Calculated properties

orthorhombic MnNiGe(0 1 0) surface (space group Pnma), d_slab = 5.4 Å; PBEsol; net moment: 1.30 μB/atom
HfZrIr4 (space group F-43m); r2SCAN+D3(BJ); density of states within about 0.4 eV of the Fermi level: 0.898 states/eV per atom
BaAg2GeS4(0 0 1) surface (space group I222), d_slab = 11.9 Å; r²SCAN; surface energy: 0.36 J/m2
TaNb2 (space group Cmmm); HSE06; density of states within about 0.4 eV of the Fermi level: 1.159 states/eV per atom
FeOs3In12 (space group Amm2); r²SCAN; energy of formation: -0.02 eV/atom
Ti3TaGa2C2 (space group P3m1), (11-20) surface, 7.6 Å film; MS-B86bl; density of states within about 0.2 eV of the Fermi level: 0.593 states/eV per atom
NaAg3Al2B2S8 (space group C2); PBEsol; volume: 18.5 Å³/atom
arsenic monoxide (AsO) (space group P-1); r2SCAN+D3(BJ); volume: 15.7 Å³/atom
rhombohedral graphite (C) (space group R-3m), Cl substituting for C, 1 in 64; HSE06 (remark: doubtful: the cell's symmetry or starting geometry may have kept it from a lower structure); theoretical widest gap near the Fermi level: 0.323 eV; theoretical gap between filled and empty levels: 0.000 eV; vs expt.: undoped C (diamond, Fd-3m): band gap = 5.45 eV (298 K)
GdO2(0 1 0) surface (space group C2/m), d_slab = 5.8 Å; r²SCAN; largest spin moment on one atom: 6.919 μB
Ga3Al3P5Sb (space group Cm), neutral aluminum self-interstitial, 36-atom supercell, referenced to the pure elements; PET-OMat-S (machine-learned potential); defect formation energy: 2.60 eV
PdNiPtSi2 (space group Pmc21); PET-OMat-S (machine-learned potential); energy of formation: -0.49 eV/atom
MgY2Te4(0 1 0) surface (space group C2/m), d_slab = 10.6 Å; r²SCAN; theoretical smallest direct gap: 1.720 eV
MnRu5Al4 (space group P4/mmm), neutral ruthenium vacancy (site 2 of 3), 40-atom simulation cell; r²SCAN (remark: doubtful); density of states within about 0.4 eV of the Fermi level: 0.694 states/eV per atom; spin polarisation near the Fermi level: 23.85 %; net spin moment of the cell: 9.693 μB; largest spin moment on one atom: 3.413 μB
Mn4Fe2PtNi3(1 1 0) surface (space group P4mm), d_slab = 6.0 Å; PBEsol (remark: doubtful); largest spin moment on one atom: 3.633 μB
Mg2CuAl (space group P63/mmc); r2SCAN-L; density of states within about 0.2 eV of the Fermi level: 0.260 states/eV per atom